Simulation summary

AlTeI (space group Pmmn) by HSE06 → theoretical smallest direct gap 1.24 eV
BaBeS2 (space group C2/c) by HSE06 → theoretical smallest direct gap 3.83 eV
SrCeN2 (space group R-3m) by r2SCAN → theoretical smallest direct gap 1.53 eV
KNa2AlH6 (space group R3) by r2SCAN → theoretical smallest direct gap 3.48 eV
Na2MgCl4 (space group Pbam) by r2SCAN → theoretical smallest direct gap 5.81 eV
CsIn3Br4 (space group Pmmn) by r2SCAN+rVV10 → theoretical smallest direct gap 2.04 eV
InSbO4 (space group P2/c) by HSE06 → theoretical smallest direct gap 3.09 eV
RbSnCl3 (space group Pnma) by HSE06 → theoretical smallest direct gap 4.12 eV